Calculated properties

[DFT-PBE] Hf4Zr2C3N3 in Cm, (010) biaxial strain, ε = +1.2%: longest Zr–neighbour distance in the first coordination sphere = 2.411 angstrom, strain along the (010) plane normal = -0.620 %
[DFT-PBEsol] Zr2TaTiSi4 in Pm, +3% uniaxial strain parallel to [100]: longest Zr–neighbour distance in the first coordination sphere = 2.938 angstrom, mean transverse normal strain = -0.700 %
[DFT-PBEsol] ZrPt2NiSi4 in Pm, -1.2% uniaxial strain along [001]: longest Zr–neighbour distance in the first coordination sphere = 2.996 angstrom, mean transverse normal strain = 0.524 %
[DFT-PBEsol] double perovskite MgLa2ZrO6, -0.75% uniaxial strain parallel to [100]: longest Zr–neighbour distance in the first coordination sphere = 2.094 angstrom, mean transverse normal strain = 0.250 %
[DFT-PBEsol] ZrTiO4 in P2/c, +1.2% biaxial strain in the (001) plane: longest Zr–neighbour distance in the first coordination sphere = 2.100 angstrom, strain along the (001) plane normal = -1.686 %
[DFT-PBE] HfZrO4 in Pban: longest Zr–neighbour distance in the first coordination sphere = 2.078 angstrom
[DFT-PBEsol] Hf3ZrCN3 in Pmm2, (001) biaxial strain, ε = -1%: longest Zr–neighbour distance in the first coordination sphere = 2.308 angstrom, strain along the (001) plane normal = 0.637 %
[DFT-PBEsol] ZrRuCo5Ge6 in Cmm2, (010) biaxial strain, ε = +3%: longest Zr–neighbour distance in the first coordination sphere = 3.279 angstrom, strain along the (010) plane normal = -2.244 %
[DFT-PBEsol] Zr3N2O3 in Cmcm, -0.5% uniaxial strain along [001]: longest Zr–neighbour distance in the first coordination sphere = 2.299 angstrom, mean transverse normal strain = 0.121 %
[DFT-PBE] ordered Hf0.5Zr0.5Se2 in Pc, (010) biaxial strain, ε = -1%: longest Zr–neighbour distance in the first coordination sphere = 2.846 angstrom, strain along the (010) plane normal = 0.663 %
[DFT-PBE] Zr2HfTaGe4 in Pmmm, (010) biaxial strain, ε = +0.5%: longest Zr–neighbour distance in the first coordination sphere = 2.758 angstrom, strain along the (010) plane normal = -0.403 %
[DFT-PBE] HfZr2TiO8 in Pm, -1% biaxial strain in the (010) plane: longest Zr–neighbour distance in the first coordination sphere = 2.332 angstrom, strain along the (010) plane normal = 0.719 %